First-principles data

1. NiPt₂Ti₃Ge₃ (100) surface (I4̄m2), 4.1 Å film: r2SCAN work function 4.48 eV
2. In₂Ir (010) surface (Fddd), 7.5 Å film: PBE work function 4.29 eV
3. NbS₂, neutral sulfur vacancy (V_S) in a sheet, 36-atom cell: r2SCAN+SOC work function 5.94 eV
4. NbP (110) surface (I4₁md), 3.5 Å film: PBE work function 4.17 eV